* a free-standing (100) film of 6 cation layers cut from polar orthorhombic (Pca21) HfO2, polar axis c, with 2 × (O added as a peroxide) on each face per 25 Å² cell: one-shot HSE06 on r2SCAN+rVV10 orbitals and geometries (remark: not checked against measurements) surface energy γ (mean of both faces, relative to the crystal and free O2 at 0 K) 2.24 J/m2, energy with respect to the bulk monoclinic (P21/c) phase and isolated O2 at 0 K 660.3 meV per cation, parent bulk phase energy with the monoclinic (P21/c) bulk set to zero 71.9 meV per cation, ΔE per O added as peroxide (from bare film + O2, ΔE < 0 favourable) 0.558 eV, shift in bulk-based ionization potential from the bare-slab value (averaged over both surfaces) 1.09 eV
* Rh2Si (space group #62), (101) surface, outer planes as cut: Rh/Si/Si/Rh at depths of 0.0/0.2/1.3/1.5 Å, axes: 5.5 × 3.9 × 7.4 Å: optB88-vdW//rev-vdW-DF2 (remark: not checked against measurements) surface energy γ (at mid-range chemical potentials) 2.32 J/m2
* Pca2_1 ZrO2 (101) slab in vacuum (8 cation layers), polar axis: c, cell area: 37 Å², positive face: N replaces O, negative face: H⁺ added, 1 of each per cell: HSE06 on r2SCAN+rVV10 geometries (remark: not checked against measurements) surface energy γ (mean of both faces, relative to the crystal and free NH3 and H2O at 0 K) 1.77 J/m2, relative energy ΔE with the bulk m-phase (P21/c) and isolated NH3 and H2O at 0 K as reference states 576.1 meV per cation, parent bulk phase energy with the monoclinic (P21/c) bulk set to zero 62.7 meV per cation, per-pair energy of placing charges on the bare film's surfaces by reaction with NH3 and elimination of H2O (negative means energetically favourable) -0.015 eV
* free-standing (100) slab of nonpolar orthorhombic (Pbcn) Hf0.5Zr0.5O2 with 6 cation layers, Miller indices referred to a 4.9 × 5.7 × 5.2 Å cell, alternating Hf and Zr planes, under +1.5% biaxial strain, clean surfaces: LDA on r2SCAN+rVV10 geometries (remark: not checked against measurements) surface energy γ (mean of both faces, relative to the equally strained crystal) 1.92 J/m2, ΔE vs. unstrained bulk m-phase (P21/c) 822.2 meV per cation, E_bulk(parent crystal, same strain) − E_bulk(monoclinic P21/c, unstrained) 212.4 meV per cation, absolute electrostatic potential energy difference between the vacuum regions on either side of the slab 0.00 eV
* free-standing (100) nanosheet of β-Ga2O3 (C2/m) containing 6 layers of cations, Miller indices referred to a 12.2 × 3.0 × 5.8 Å cell, 2×1 surface cell, 1 NH3 adsorbed per 35 Å² cell on each surface: LDA on r2SCAN+rVV10 geometries (remark: not checked against measurements) surface energy γ (mean of both faces, relative to the crystal and free NH3 at 0 K) 0.28 J/m2, energy relative to the bulk β (C2/m) phase and free NH3 at 0 K 51.3 meV per cation, E_ads per NH3 on the clean slab (negative if exothermic) -1.093 eV
* Cu (copper) (space group #225), (301) surface, unreconstructed (100) vicinal: LDA on rescaled PBEsol geometries (remark: not checked against measurements) surface energy γ 2.15 J/m2 [experiment: Cu (Fm-3m): mean surface energy = 1.72 J/m² (at melting point)]
* a free-standing (100) film of 8 cation layers cut from anatase (I41/amd) TiO2, 2×1 cell, with 4 HF taken up on each face per 72 Å² cell: r2SCAN on r2SCAN+rVV10 geometries (remark: not checked against measurements) surface energy γ (mean of both faces, relative to the crystal and free HF at 0 K) -0.47 J/m2, E_ads per HF on the clean slab (negative if exothermic) -1.412 eV
* free-standing (110) film of 7 cation layers cut from zinc blende (F-43m) GaN, Miller indices referred to a 4.5 × 4.5 × 4.5 Å cell, clean surface: LDA on r2SCAN+rVV10 geometries (remark: not checked against measurements) surface energy γ (mean of both faces) 2.12 J/m2, relative energy (bulk P63mc wurtzite taken as zero) 553.8 meV per cation, energy of the crystal that it was cut from relative to the bulk wurtzite (P63mc) phase 11.4 meV per cation, absolute electrostatic potential energy difference between the vacuum regions on either side of the slab 0.00 eV